DFT results

When the second intermediate in the aqueous oxidation of the Ge-Si bond of Ge(OH)3-SiH3 (a cluster model of SiGe) by H2O2 with F⁻ (3 further explicit waters, etchant at 1 mol/L, its parts already together, multistep oxidation; at this point: with the bond broken and nothing in its place) is calculated with ωB97M-V/SMD//B3LYP-D4, the intrinsic atomic orbital charge on the central Ge is 0.79 e and the intrinsic atomic orbital charge on the leaving Si is 1.08 e.
We ran ωB97M-V/SMD//B3LYP-D4 on the fifth transition state in the aqueous cleavage of the Ge-N bond of GeF3-NHGe(OH)3 (a cluster model of the oxidised surface of a nitride of Ge) by HF (3 further explicit waters, etchant at 1 mol/L, associative path; at this point: Ge-N breaks) and found that its intrinsic atomic orbital charge on the central Ge is 1.91 e and its intrinsic atomic orbital charge on the leaving N is -0.97 e.
We ran ωB97M-V/SMD//B3LYP-D4 on the second intermediate in the aqueous cleavage of the Ge-Ge bond of Ge(GeH3)(OH)2-GeH3 (a cluster model of germanium) by HF2⁻ (no further explicit waters, etchant at 1 mol/L, associative path; at this point: with the bond broken and a new group on the center) and found that its intrinsic atomic orbital charge on the central Ge is 1.40 e, its intrinsic atomic orbital charge on the leaving Ge is -0.39 e and its Ge-F Wiberg bond order (new bond) is 0.58.